DFT results

Task: estimate the harmonic transition-state theory on optB88-vdW//rev-vdW-DF2 result for the reaction Ru(hfac)2* → Ru(hfac)* + hfac* on Ru(0001) (hfac: hexafluoroacetylacetonate) (remark: the same calculation in rev-vdW-DF2 missed its lab check on barriers).
Answer: log10 of the rate constant of the forward reaction in s⁻¹ at 200 °C 3.4, log10 of the rate constant of the forward reaction in s⁻¹ at 300 °C 5.3, log10 of the rate constant of the forward reaction in s⁻¹ at 400 °C 6.6 and log10 of the site-normalized backward rate constant in s⁻¹ at unit coverages, 300 °C 8.2

Q: What does harmonic transition-state theory on RPBE//rev-vdW-DF2 give for the reaction SiClI2* → SiI2* + Cl* on Ru/Si-terminated CsCl-type RuSi(110) (remark: the saddle is mainly another motion than the bond's breaking)?
A: The log10 of the rate constant of the forward reaction in s⁻¹ at 200 °C is 2.0, the log10 of the rate constant of the forward reaction in s⁻¹ at 300 °C is 3.9, the log10 of the rate constant of the forward reaction in s⁻¹ at 400 °C is 5.3 and the log10 of the site-normalized backward rate constant in s⁻¹ at unit coverages, 300 °C is 12.6.